Computed values

Q: What does DFT (r2SCAN) give for Hf4C3N(100) surface (Pm-3m)?
A: The r2SCAN molecular adsorption energy of NH3 is -0.93 eV.

Q: What does DFT (r2SCAN) give for La8SiTe4S3(01-12) surface (R-3m)?
A: The r2SCAN molecular adsorption energy of NH3 is -0.81 eV.

Task: estimate the DFT (r2SCAN) result for Nb5C4(001) surface (I4/m).
Answer: r2SCAN molecular adsorption energy of NH3 -0.98 eV

Task: estimate the DFT (r2SCAN) result for the (010) surface of YNi4Ge (Cmmm).
Answer: r2SCAN molecular adsorption energy of NH3 -0.90 eV